Calculated properties

compound & case & theory & remark & formation energy with Fermi level at valence band top (charge 0) [eV] & formation energy with Fermi level in mid gap [eV] \\
\hline
cuprite (Cu2O) & point defect Ag_Cu, under the most favourable growth conditions for the dopant, Δμ_Ag = 0 eV and Δμ_Cu = 0 eV relative to the elemental phases & r²SCAN with HSE06 band edges & not converged with the cell's size; not checked against measurements & 0.49 & 0.49 \\